Computed values

| crystal | space group | system | functional | remark | E$_{surf}$ [J/m2] |
|---|---|---|---|---|---|
| CdZn2S2Se | R3m | (11-20) surface, 7.9 Å film | PET-MAD-S 1.6 (machine-learned potential) | - | 0.32 |
| LaRuAsO | P4/nmm | (100) slab, 8.2 Å thick film | MACE-MPA-0 (machine-learned potential) | - | 1.25 |
| InGaSSe | Pmn2$_{1}$ | (100) slab, 3.9 Å thick film | GGA-PBEsol | - | 0.22 |
| TiNb$_{2}$Mo$_{3}$ | P4/mmm | (101) slab, 12.0 Å thick film | PET-MAD-S 1.6 (machine-learned potential) | - | 2.78 |
| CoNi$_{4}$ | I4/m | (001) slab, 5.2 Å thick film | HSE | doubtful: it includes the strain energy of another functional's geometry | 1.68 |
| titanium monosilicide | Cmmm | (010) slab, 6.2 Å thick film | GGA-PBEsol | - | 1.34 |
| BeAg2SnSe4 | No. 82 | (100) surface plane, 11.8 Å film | HSE | doubtful: it includes the strain energy of another functional's geometry | 0.78 |
| Y6RhZn5 | Cmmm | (010) surface, 7.4 Å film | GGA-PBEsol | - | 1.24 |
| RuRh$_{3}$Co$_{2}$ | P3m1 | (11$\bar{2}$0) slab, 4.0 Å thick film | MACE-MPA-0 (machine-learned potential) | - | 2.44 |
| CrBO$_{4}$ | I$\bar{4}$ | (100) slab, 4.6 Å thick film | MS1 | - | 0.55 |
| ZrCrGe | P-62m | (10-10) surface, 11.7 Å film | PET-OMat-S (machine-learned potential) | - | 2.00 |
| LaSc2Ga4 | Immm | (100) surface, 8.1 Å film | HSE03 | doubtful: it includes the strain energy of another functional's geometry | 1.36 |